{"formula": "tetragonal Sr2MgPt3As4", "sg": "P-4m2", "xc": "r²SCAN", "states at the Fermi level [per eV per atom]": 0.24}